Computed values

HSE06@PBE gives SnSi₂S₃O₃ [#1] a computed bandgap energy of 3.10 eV.
GGA-PBEsol predicts that Cd3Zn2S3Se2 [R3m] has an orientationally averaged effective hole mass (harmonic average) of 0.305 m₀.